First-principles data

Sb-doped Si3Ge (P-4m2, 0.521% of Si sites substituted, 1.9×10²⁰ cm⁻³), ordered (non-random) alloy, ordered array of neutral dopants, site adjacent to 2 Si and 2 Ge atoms, undoped-host r2SCAN cell, site point group C2v, SOC off by LAK on r2SCAN geometries (remark: not checked against measurements; another form is close in energy, and other methods may prefer it; the sampled k-points may miss some valleys) -> Fermi level position with respect to the conduction band edge (E_F − E_c) 0.200 eV
a Ga vacancy near the interface of HfO2 on GaN(0001), 3.5 Å into the GaN from interface 1, the Ga face, (0001), of GaN against HfO2, at a site bonded to 4 N by TASK (remark: one site in one model; one charge is only metastable; the defect moves or rebonds away from this site; includes a wider rearrangement of the stack; not converged with the cell's size; an unsure charge correction; the same calculation in HSE06 missed its lab check) -> thermodynamic charge transition level ε(+4/+3) referenced to the GaN valence band maximum -0.19 eV